First-principles data

## wurtzite GaN [P63mc], interstitial Ag, charge +2, spin 1/2, about Cs symmetry, nucleus: Ga with 4 N at 1.90 to 1.95 Å, 1.9 Å from the atom with the most spin
HSE06 hybrid DFT results
remark: the isotropic part lacks core polarization
⁶⁹Ga isotropic hyperfine coupling: -81.9 MHz
axial hyperfine coupling constant b of ⁶⁹Ga (with A∥ = a + 2b): -0.84 MHz